Simulation summary

* CoTi6S2 [P-62m, #189], shear strain of +5.4% between the [0001] and [1-100] directions: vdW-DF-C09 density of states within about 0.2 eV of the Fermi energy 0.703 states/eV per atom